Calculated properties

Within DFT (LDA), La/Na-substituted SrHfO3 in the perovskite structure (1 Sr-site La and 1 Sr-site Na per 8 f.u.) (lowest-energy configuration found, zero stress, space group Pm, pseudocubic axes with a ≤ b ≤ c) (remark: not checked against measurements; includes local shifts around the defects) is found to have a mean polar displacement Δ_Hf along a of 0.000 angstrom, a mean Hf polar displacement ⟨ub⟩ of 0.010 angstrom, an avg. Hf polar shift ∥ c of 0.023 angstrom and an ionic polarisation (point-charge model, formal valences) of 5.7 μC/cm2.